Simulation summary

r2SCAN run on fcc Rh(111) / 7 atomic planes of Ta-terminated rock-salt TaN(111) / fcc Cu(111) junction, bottom-up layer order, 12:9:13 surface meshes in the common cell, largest strain 1.2%, in-plane misorientation of close-packed rows 30° between layers 1 and 2 and 14° between layers 2 and 3 (remark: an idealized interface; a layer is distorted or partly rebuilt; a lower structure may exist) finished: interlayer distance from the underlying Rh to the TaN = 2.03 Å, closest Rh-N approach between the lower Rh and the TaN = 3.28 Å, closest Rh-Ta approach between the lower Rh and the TaN = 2.39 Å
r2SCAN run on the bcc W(110) / 3 atomic planes of N-terminated rock-salt TiN(111) / bcc W(110) junction, listed from the bottom up, matched at 10:9:10 surface cells, strained by up to 1.3%, close-packed rows parallel (remark: an idealized interface) finished: spacing between the terminal TiN plane and the first plane of the upper W = 1.26 Å, d_min(N-W) between the TiN and the top W = 2.07 Å, d_min(Ti-W) between the TiN and the top W = 2.78 Å
r2SCAN run on D022 Al3Nb(112) / 7 atomic planes of Ta-terminated rock-salt TaN(111) / D022 Al3Nb(112) junction, lowest layer named first, shared in-plane supercell holding 3:10:3 surface cells, peak strain 1.4%, angle between close-packed rows across the lower interface 28°, across the upper 28°, metal on both sides oriented alike (remark: an idealized interface; a lower structure may exist) finished: interlayer distance between TaN and the upper Al3Nb = 2.44 Å, d_min(N-Al) between the TaN and the top Al3Nb = 3.52 Å, d_min(Ta-Al) between the TaN and the top Al3Nb = 2.62 Å, d_min(Ta-Nb) between the TaN and the top Al3Nb = 2.78 Å
r2SCAN run on CsCl-type RuAl(110) / Si-terminated fluorite CoSi2(111) junction, listed from the bottom up, strained by up to 2.1%, each crystal's close-packed rows turned from the last one's by 9° (remark: an idealized interface) finished: interlayer spacing (between the lower RuAl and the upper CoSi2) = 2.01 Å, closest contact between aluminum in the RuAl below and silicon in the CoSi2 above = 2.43 Å, closest contact between aluminum in the RuAl below and cobalt in the CoSi2 above = 2.70 Å, closest contact between ruthenium in the RuAl below and silicon in the CoSi2 above = 2.24 Å, closest contact between ruthenium in the RuAl below and cobalt in the CoSi2 above = 2.69 Å
r2SCAN run on fcc Ir(111) / 1 atomic plane of bcc Ta(110) / fcc Ir(111) junction, lowest layer named first, shared in-plane supercell holding 6:5:6 surface cells, peak strain 0.9%, angle between close-packed rows across the lower interface 19°, across the upper 19°, metal on both sides oriented alike (remark: an idealized interface) finished: interlayer distance between Ta and the upper Ir = 2.28 Å, separation of the closest Ta–Ir atom pair across the boundary between the Ta and the upper Ir = 2.54 Å
r2SCAN run on the fcc Ir(111) / 2 atomic planes of bcc W(110) / fcc Ir(111) junction, listed from the bottom up, matched at 15:14:15 surface cells, strained by up to 1.8%, each crystal's close-packed rows turned from the last one's by 11° then 11°, the two leads twinned (remark: an idealized interface) finished: interlayer separation d (lower Ir/W) = 2.28 Å, shortest Ir–W distance across the interface between the lower Ir and the W layer = 2.49 Å
r2SCAN+rVV10 run on CsCl-type RuAl(110) / one sheet of h-BN / CsCl-type RuAl(110) junction, from the bottom layer upward, supercells of 5:12:5 surface cells, maximum applied strain 1.4%, layer-to-layer rotations of 5° then 5° in the close-packed rows, zigzag rows for the sheet (remark: an idealized interface; a layer is distorted or partly rebuilt) finished: interlayer spacing (between the lower RuAl and the h-BN) = 2.72 Å, shortest Al-B distance (between the lower RuAl and the h-BN) = 2.60 Å, shortest Al-N distance (between the lower RuAl and the h-BN) = 2.32 Å, shortest Ru-B distance (between the lower RuAl and the h-BN) = 2.54 Å, shortest Ru-N distance (between the lower RuAl and the h-BN) = 2.21 Å
r2SCAN run on the Ta-terminated rock-salt TaN(111) / bcc Mo(110) junction, listed from the bottom up, matched at 5:6 surface cells, strained by up to 0.7%, each crystal's close-packed rows turned from the last one's by 19° (remark: an idealized interface) finished: interlayer spacing (between the lower TaN and the upper Mo) = 2.39 Å, shortest N–Mo bond length across the TaN(bottom)/Mo(top) interface = 3.76 Å, shortest Ta–Mo bond length across the TaN(bottom)/Mo(top) interface = 2.62 Å
r2SCAN run on bcc Mo(110) / 4 atomic planes of hcp Ti(0001) / hcp Ru(0001) junction, bottom-up layer order, 11:10:12 surface meshes in the common cell, largest strain 3.6%, in-plane misorientation of close-packed rows 0° between layers 1 and 2 and 28° between layers 2 and 3 (remark: an idealized interface) finished: interlayer separation d (lower Mo/Ti) = 2.28 Å, shortest Mo–Ti distance across the interface between the lower Mo and the Ti layer = 2.66 Å
r2SCAN run on Cu(111) (fcc)/IrAl(110) (CsCl-type) contact, stack given from the bottom upwards, 12:5 matched surface cells, coherency strain up to 1.7%, azimuthal misorientation 5° between successive crystals' close-packed rows (remark: an idealized interface) finished: vertical spacing between the top Cu plane and the bottom IrAl plane = 2.21 Å, closest Cu–Al contact across the lower Cu/upper IrAl interface = 2.51 Å, closest Cu–Ir contact across the lower Cu/upper IrAl interface = 2.58 Å
r2SCAN run on the bcc Mo(110) / 4 atomic planes of fcc Rh(111) / bcc Mo(110) junction, listed from the bottom up, matched at 5:6:5 surface cells, strained by up to 2.8%, each crystal's close-packed rows turned from the last one's by 19° then 19° (remark: an idealized interface) finished: interlayer separation d (lower Mo/Rh) = 2.26 Å, shortest Mo–Rh distance across the interface between the lower Mo and the Rh layer = 2.44 Å
r2SCAN run on Ta-terminated rock-salt TaN(111) / C11b MoSi2(110) junction, stack given from the bottom upwards, 7:3 matched surface cells, coherency strain up to 2.6%, azimuthal misorientation 19° between successive crystals' close-packed rows (remark: an idealized interface) finished: interlayer spacing (between the lower TaN and the upper MoSi2) = 2.32 Å, closest contact between nitrogen in the TaN below and silicon in the MoSi2 above = 3.58 Å, closest contact between nitrogen in the TaN below and molybdenum in the MoSi2 above = 3.67 Å, closest contact between tantalum in the TaN below and silicon in the MoSi2 above = 2.48 Å, closest contact between tantalum in the TaN below and molybdenum in the MoSi2 above = 2.66 Å
r2SCAN run on Rh/Ti/Rh via interface, fcc Rh(111) on both sides, with 4 atomic planes of hcp Ti(0001), lowest layer named first, shared in-plane supercell holding 16:13:16 surface cells, peak strain 1%, angle between close-packed rows across the lower interface 14°, across the upper 14°, metal on both sides oriented alike (remark: an idealized interface) finished: interlayer separation d (lower Rh/Ti) = 2.10 Å, shortest Rh–Ti distance across the interface between the lower Rh and the Ti layer = 2.28 Å
r2SCAN run on Ir2Si-terminated MnP-type IrSi(101) / 7 atomic planes of Ta-terminated rock-salt TaN(111) / Ir2Si-terminated MnP-type IrSi(101) junction, lowest layer named first, shared in-plane supercell holding 4:12:4 surface cells, peak strain 3.1%, angle between close-packed rows across the lower interface 13°, across the upper 13°, metal on both sides oriented alike (remark: an idealized interface; a layer is distorted or partly rebuilt; a lower structure may exist) finished: interlayer distance between TaN and the upper IrSi = 2.16 Å, d_min(N-Si) between the TaN and the top IrSi = 3.46 Å, d_min(N-Ir) between the TaN and the top IrSi = 3.33 Å, d_min(Ta-Si) between the TaN and the top IrSi = 2.71 Å, d_min(Ta-Ir) between the TaN and the top IrSi = 2.60 Å
r2SCAN run on hcp-Os(0001)/bcc-W(110) interface, stack given from the bottom upwards, 15:14 matched surface cells, coherency strain up to 1%, azimuthal misorientation 11° between successive crystals' close-packed rows (remark: an idealized interface) finished: interlayer distance between the lower Os and the upper W = 2.32 Å, shortest Os–W bond length at the Os(bottom)/W(top) interface = 2.50 Å
r2SCAN run on L12 Al3Sc(111) / 11 atomic planes of N-terminated rock-salt TiN(111) / L12 Al3Sc(111) junction, aligned leads, parallel close-packed directions, layers given bottom to top with 1, 4 and 1 surface cells, strained no more than 2.3% (remark: an idealized interface) finished: interlayer separation d (lower Al3Sc/TiN) = 1.14 Å, d_min(Al-N) between the bottom Al3Sc and the TiN = 1.99 Å, d_min(Al-Ti) between the bottom Al3Sc and the TiN = 2.95 Å, d_min(Sc-N) between the bottom Al3Sc and the TiN = 2.16 Å, d_min(Sc-Ti) between the bottom Al3Sc and the TiN = 3.10 Å
r2SCAN run on hcp Ru(0001) / Si-terminated fluorite CoSi2(111) junction, stack given from the bottom upwards, 13:7 matched surface cells, coherency strain up to 1%, azimuthal misorientation 5° between successive crystals' close-packed rows (remark: an idealized interface) finished: vertical spacing between the top Ru plane and the bottom CoSi2 plane = 1.89 Å, closest Ru–Si contact across the lower Ru/upper CoSi2 interface = 2.28 Å, closest Ru–Co contact across the lower Ru/upper CoSi2 interface = 2.70 Å
r2SCAN run on bcc Mo(001) / fcc Ir(001) junction, stack given from the bottom upwards, 10:13 matched surface cells, coherency strain up to 0.8%, azimuthal misorientation 15° between successive crystals' close-packed rows (remark: an idealized interface) finished: interlayer distance between the lower Mo and the upper Ir = 1.39 Å, shortest Mo–Ir bond length at the Mo(bottom)/Ir(top) interface = 2.54 Å
r2SCAN run on the bcc Mo(110) / AlNi-terminated Cmmm Ni5Al3(001) junction, listed from the bottom up, matched at 14:4 surface cells, strained by up to 2.4%, close-packed rows parallel (remark: an idealized interface) finished: vertical spacing between the top Mo plane and the bottom Ni5Al3 plane = 2.22 Å, closest Mo–Al contact across the lower Mo/upper Ni5Al3 interface = 2.61 Å, closest Mo–Ni contact across the lower Mo/upper Ni5Al3 interface = 2.51 Å
r2SCAN run on the Ti-terminated C49 TiSi2(010) / 7 atomic planes of N-terminated rock-salt TiN(111) / Ti-terminated C49 TiSi2(010) junction, listed from the bottom up, matched at 3:5:3 surface cells, strained by up to 2.2%, close-packed rows parallel (remark: an idealized interface; a lower structure may exist) finished: interlayer separation d (lower TiSi2/TiN) = 1.26 Å, d_min(Si-N) between the bottom TiSi2 and the TiN = 1.77 Å, d_min(Si-Ti) between the bottom TiSi2 and the TiN = 3.01 Å, d_min(Ti-N) between the bottom TiSi2 and the TiN = 2.01 Å, shortest Ti-Ti distance (between the lower TiSi2 and the TiN) = 2.85 Å
r2SCAN run on the fcc Cu(111) / 7 atomic planes of N-terminated WC-type TaN(0001) / fcc Cu(111) junction, listed from the bottom up, matched at 4:3:4 surface cells, strained by up to 0.4%, each crystal's close-packed rows turned from the last one's by 30° then 30°, the two leads twinned (remark: an idealized interface) finished: interlayer distance from the underlying Cu to the TaN = 1.65 Å, closest Cu-N approach between the lower Cu and the TaN = 1.88 Å, closest Cu-Ta approach between the lower Cu and the TaN = 2.91 Å
r2SCAN run on junction of (001)-oriented rock-salt TaC with (111)-oriented face-centered cubic iridium, stack given from the bottom upwards, 10:15 matched surface cells, coherency strain up to 1.9%, azimuthal misorientation 4° between successive crystals' close-packed rows (remark: an idealized interface) finished: interlayer spacing (between the lower TaC and the upper Ir) = 1.93 Å, shortest C–Ir bond length across the TaC(bottom)/Ir(top) interface = 2.00 Å, shortest Ta–Ir bond length across the TaC(bottom)/Ir(top) interface = 2.66 Å
r2SCAN run on bcc Mo/CsCl-type NiAl interface with contact planes Mo(110)//NiAl(110), stack given from the bottom upwards, 15:9 matched surface cells, coherency strain up to 1.3%, azimuthal misorientation 23° between successive crystals' close-packed rows (remark: an idealized interface) finished: vertical spacing between the top Mo plane and the bottom NiAl plane = 2.31 Å, closest Mo–Al contact across the lower Mo/upper NiAl interface = 2.55 Å, closest Mo–Ni contact across the lower Mo/upper NiAl interface = 2.50 Å
r2SCAN run on Al-terminated θ-CuAl2(110) / 4 atomic planes of bcc W(110) / Al-terminated θ-CuAl2(110) junction, bottom-up layer order, 4:11:4 surface meshes in the common cell, largest strain 3%, in-plane misorientation of close-packed rows 14° between layers 1 and 2 and 14° between layers 2 and 3 (remark: an idealized interface; a lower structure may exist) finished: interlayer spacing (between the lower CuAl2 and the W) = 2.15 Å, shortest distance from Al atoms in the lower CuAl2 to W atoms in the tungsten layer = 2.61 Å, shortest distance from Cu atoms in the lower CuAl2 to W atoms in the tungsten layer = 2.59 Å
r2SCAN run on the fcc Cu(111) / Pnma Rh2Si(010) junction, listed from the bottom up, matched at 14:2 surface cells, strained by up to 2.7%, close-packed rows parallel (remark: an idealized interface) finished: vertical spacing between the top Cu plane and the bottom Rh2Si plane = 2.19 Å, closest Cu–Si contact across the lower Cu/upper Rh2Si interface = 2.40 Å, closest Cu–Rh contact across the lower Cu/upper Rh2Si interface = 2.42 Å
r2SCAN run on Al(111) (fcc)/RuAl(110) (CsCl-type) contact, from bottom to top, 13:7 cell coincidence, strain no more than 1.2%, close-packed rows aligned (remark: an idealized interface) finished: vertical spacing between the top Al plane and the bottom RuAl plane = 2.16 Å, shortest Al-Al distance (between the lower Al and the upper RuAl) = 2.71 Å, closest Al–Ru contact across the lower Al/upper RuAl interface = 2.44 Å
r2SCAN run on bcc Mo(110) / 4 atomic planes of hcp Ti(0001) / fcc Cu(111) junction, bottom-up layer order, 10:9:12 surface meshes in the common cell, largest strain 1.9%, in-plane misorientation of close-packed rows 0° between layers 1 and 2 and 29° between layers 2 and 3 (remark: an idealized interface) finished: interlayer distance between Ti and the upper Cu = 2.25 Å, separation of the closest Ti–Cu atom pair across the boundary between the Ti and the upper Cu = 2.48 Å
r2SCAN run on bcc Mo(110) / MnP-type PtSi(010) junction, stack given from the bottom upwards, 14:3 matched surface cells, coherency strain up to 2.1%, azimuthal misorientation 6° between successive crystals' close-packed rows (remark: an idealized interface) finished: vertical spacing between the top Mo plane and the bottom PtSi plane = 2.20 Å, closest Mo–Si contact across the lower Mo/upper PtSi interface = 2.46 Å, closest Mo–Pt contact across the lower Mo/upper PtSi interface = 2.65 Å
r2SCAN run on Al-terminated θ-CuAl2(110) / 1 atomic plane of rock-salt TiN(001) / Al-terminated θ-CuAl2(110) junction, bottom-up layer order, 5:12:5 surface meshes in the common cell, largest strain 2.8%, in-plane misorientation of close-packed rows 16° between layers 1 and 2 and 16° between layers 2 and 3 (remark: an idealized interface) finished: interlayer distance between TiN and the upper CuAl2 = 2.25 Å, d_min(N-Al) between the TiN and the top CuAl2 = 1.93 Å, d_min(N-Cu) between the TiN and the top CuAl2 = 2.11 Å, d_min(Ti-Al) between the TiN and the top CuAl2 = 2.70 Å, d_min(Ti-Cu) between the TiN and the top CuAl2 = 2.67 Å
r2SCAN run on structure consisting of two bcc W(110) leads separated by 7 monolayers of bcc Ta(110), stacking listed from the bottom, up to 2.7% strain, close-packed rows aligned (remark: an idealized interface) finished: interlayer distance between Ta and the upper W = 2.28 Å, separation of the closest Ta–W atom pair across the boundary between the Ta and the upper W = 2.79 Å
r2SCAN+rVV10 run on fcc Cu(111) / one sheet of 2H-MoS2 / fcc Cu(111) junction, listed from the bottom up, matched at 19:12:19 surface cells, strained by up to 0.1%, each crystal's close-packed rows turned from the last one's by 7° then 7°, the two leads twinned, taking the sheet's zigzag rows (remark: an idealized interface) finished: interlayer spacing (between the 2H-MoS2 and the upper Cu) = 2.30 Å, shortest S-Cu distance (between the 2H-MoS2 and the upper Cu) = 2.30 Å, shortest Mo-Cu distance (between the 2H-MoS2 and the upper Cu) = 3.89 Å
r2SCAN run on bcc Mo(110) / 4 atomic planes of bcc Ta(110) / bcc W(110) junction, stacking listed from the bottom, up to 2.7% strain, close-packed rows aligned (remark: an idealized interface) finished: interlayer separation d (lower Mo/Ta) = 2.26 Å, shortest Mo–Ta distance across the interface between the lower Mo and the Ta layer = 2.77 Å